Computed values

Crystal & Symmetry & Case & Theory & Remark & Result \\
\hline
trigonal In3P2As & P3m1 & Ge_P (site 1 of 2), 25% Ge doping & r2SCANh & - & theoretical gap between filled and empty levels 0.000 eV \\
rhombohedral Si2GeSn & R3m & Mg_Sn, substituted fraction x = 1/7 & DFT-r2SCAN & doubtful: it includes the strain energy of another functional's geometry & substitution energy 0.68 eV \\
Ruddlesden-Popper Ba2SnO4 & I4/mmm & (001) surface, 19.9 Å film & revPBE & - & electron affinity 1.12 eV \\
orthorhombic PdAuPb8 & C222 & - & PET-MAD-S 1.6 (machine-learned potential) & - & shear modulus (Hill average) 10.01 GPa; Young's modulus (Hill average) 27.79 GPa; highest zone-centre vibration of the computed cell 122.0 cm⁻¹; Poisson's ratio (Hill average) 0.388; longitudinal speed of sound in a polycrystal 2.202 km/s; transverse speed of sound in a polycrystal 0.942 km/s \\
trigonal Na2H & P-3m1 & - & DFT-r2SCAN & - & lattice constant a 3.434 Å; lattice constant c 6.169 Å \\
epsilon-Cu3Sn & Pmmn & (100) surface, 8.5 Å film & DFT-PBE & doubtful: it includes the strain energy of another functional's geometry & surface energy 0.92 J/m² \\
CoPtSi2 & Pmn21 & Ag substituting for Pt, 1 in 8 & DFT-PBE & - & density of states within about 0.4 eV of the Fermi level 0.268 states/eV per atom \\
hexagonal MoNbS2Se2 & P-6m2 & Cl_Se, 25% Cl doping & PBE+D3(BJ) & - & density of states within about 0.4 eV of the Fermi level 0.607 states/eV per atom \\